Calculated properties

MnVO4 (Cmcm) by r2SCAN+U → K0 104 GPa
Al2GeTe (No. 122) by strained cells' levels (r2SCAN, without spin-orbit coupling) → hole deformation potential 1.7 eV
TaZr2C2 (No. 15) by r2SCAN → net magnetic moment μ 0.0 Bohr magnetons per atom
Zn2HgMgS4 (No. 121) by HSE06 → theoretical E_gap 2.7 eV
MgSr2Li6 (No. 164) by r2SCAN → net magnetic moment μ 0.0 Bohr magnetons per atom
Ge2TeSe (Pm) by HSEsol → enthalpy of formation -0.1 eV/atom
antifluorite potassium oxide by r2SCAN → enthalpy of formation -1.2 eV/atom [lab value: formation enthalpy = -361.5 kJ/mol (298 K)]
Mn3FeAl4 (P4/mmm), (103) surface by r2SCAN → specific surface energy 1.7 J/m2
GeSb3Se6 (No. 146) by vdW-DF-cx → net magnetic moment μ 0.0 Bohr magnetons per atom
ordered Mg0.5Hg0.5Se (No. 115) by r2SCAN+rVV10 → theoretical E_gap 1.0 eV
Ruddlesden-Popper Mo2Sr3O7 (No. 139) by r2SCAN → transparency bandwidth above the lowest plasmon energy 0.15 eV, CIELAB chroma C*ab 56, CIE 1976 lightness (L*) 63, a* value 19, color coordinate b* 53, minimum principal-axis plasma energy ħω_p,min 0.57 eV
AlNa3As2 (No. 72) by HSEsol → theoretical smallest direct gap 1.74 eV, theoretical band gap including spin-orbit coupling 1.61 eV, density 2.85 g/cm³, formation energy ΔEcp relative to the most competing phases -40 meV/atom [lab value: density = 2.8 g/cm³ (orthorhombic, calculated from lattice parameters, X-ray)]
potassium metathioborate (KBS2) (No. 167) by r2SCAN → K0 18 GPa
ordered Cs0.5Na0.5Cd (No. 160) by vdW-DF3-opt2 → net magnetic moment μ 0.0 Bohr magnetons per atom
SnHfSc (No. 194) by anisotropic Eliashberg theory in PBEsol → superconducting critical temperature Tc (anisotropic Migdal–Eliashberg) 3.6 K
In5TlS7 (No. 11), (001) face by r2SCAN+rVV10 (remark: may be polar) → specific surface energy 0.5 J/m2
Sn3MgCa4 (No. 140) by r2SCAN+rVV10 → atomic volume 30 A^3/atom
ThRhSn (P-62m), wavelength: 633, thickness: 10 by r2SCAN, from the optical spectrum → plasma frequency ωp of the free electrons 2.15 eV
BiNi2Sc5 (No. 140) by r2SCAN (remark: the magnetic order is undecided) → maximum magnetic moment on an individual atom 0.18 Bohr magnetons, net magnetization 0.08 T, absolute DOS spin polarization at EF 27 %, FM stabilisation energy against the most favourable competing order 0.0 meV per magnetic atom
HgAg2GeS4 (No. 7) by r2SCAN → density 5.53 g/cm³, formation energy ΔEcp relative to the most competing phases -9 meV/atom, cohesive energy 3.02 eV/atom [lab value: HgAg2GeS4 (orthorhombic): density = 5.629 g/cm³ (calculated from X-ray cell)]
TlUO8HSe2 (No. 14) by r2SCAN → net magnetic moment μ 0.0 Bohr magnetons per atom
Au2TiIn (Fm-3m) by r2SCAN → density 12.78 g/cm³, formation energy ΔEcp relative to the most competing phases 79 meV/atom, cohesive energy 3.82 eV/atom, density of states at the Fermi energy 0.38 per eV per atom
Ac6IrO12 (R-3), (11-20) surface by r2SCAN → specific surface energy 0.9 J/m2
Fe(SCN)2 (C2/m) by time-dependent r2SCAN → position of the main maximum of −Im(1/ε) in TD-DFT 20.2 eV